Q: What does GGA-PBEsol give for Y3AlN4 in Cmmm (Immm configuration, 42% heteroatomic pairs)?
A: The total energy with respect to the Cmmm-ordered phase is 0.000 meV atom⁻¹.

Task: estimate the LDA result for YInN2 in Pmmn (remark: doubtful: it includes the strain energy of another functional's geometry).
Answer: total energy with respect to the Cmmm-ordered phase -21.70 meV atom⁻¹

Q: What does PBE+D3 give for ordered Na0.75Rb0.25F in Cmmm (Imma configuration, 42% heteroatomic pairs)?
A: The total energy with respect to the Cmmm-ordered phase is -0.036 meV atom⁻¹.

Task: estimate the rigid-ion Morse (force field) result for ordered Mg0.5Zn0.5O in C2/m.
Answer: total energy with respect to the Cmmm-ordered phase 0.719 meV atom⁻¹

Q: What does GGA-PBE give for LaSc3N4 in Cmmm (Imma order with 42% unlike pairs)?
A: The total energy with respect to the Cmmm-ordered phase is 0.000 meV atom⁻¹.

Q: What does GGA-PBEsol give for ordered Sn0.25Si0.75O2 in Cmmm (ordered, space group Cmm2)?
A: The total energy with respect to the Cmmm-ordered phase is -0.001 meV atom⁻¹.